DFT results

MgNiTh2N4 in Pmm2, No. 25 | DFT-r2SCAN | first-shell Th bond distance (max.): 2.726 Å